TiNb3 in Fm-3m | r2SCAN | Curie temperature T_C 170 K | T_ord (mean field) 204 K | paramagnetic Curie–Weiss temperature 202 K | spin-wave bandwidth 320 meV
K3CaCd2F9 in P-3m1 | r2SCAN | electron DOS mass m_de 0.55 m_e | electron effective density of states (Nc) at 300 K 1e+19 per cm³ | energy separation to the next conduction band 2.65 eV | effective mass of holes 2.3 m_e | hole DOS effective mass 11 m_e | valence band effective density of states N_v at 300 K 8.6e+20 per cm³